| Compound | Space group | Functional | Remark | Excess enthalpy over a mechanical mixture of Cmmm Ba3CaSe4 and Cmmm Ba3CaTe4 [meV per atom] |
|---|---|---|---|---|
| Ba3CaSeTe3 | No. 38 | PBEsol+D3(BJ) | doubtful: it includes the strain energy of another functional's geometry | 21.80 |